Calculated properties

| compound | space group | functional | remark | enthalpy of formation [eV per atom] |
|---|---|---|---|---|
| Al₈P₄As₃Sb | P3m1 | r2SCAN | - | -0.6 |
| TiNbMoRu | F-43m | HSE06 | - | -0.5 |
| NaMg2InS4 | I-42m | r2SCAN | - | -1.4 |
| Mg₃ZnSe₄ | R-3m | PET-MAD-S 1.6 (machine-learned potential) | - | -1.2 |
| Bi₃SbSe₆ | R3m | PET-OMAD-S+D3(BJ) (machine-learned potential) | - | -0.4 |
| InAl₄N₂As₃ | I-4m2 | HSE06 | - | -0.5 |
| BiSb₃Te₆ | Cm | LDA | doubtful: it includes the strain energy of another functional's geometry | -0.1 |
| CaWO3 | R-3c | MS-PBEl | doubtful: it includes the strain energy of another functional's geometry | -2.2 |
| LaLi4Ag2 | I4/mmm | r2SCAN | - | 0.0 |
| TiWTaC₃ | Imm2 | r2SCAN | - | -0.6 |
| HfMo₂NbN₄ | Pmm2 | r2SCAN | - | -1.0 |
| LiTaPtHg | F-43m | r2SCAN | - | -0.3 |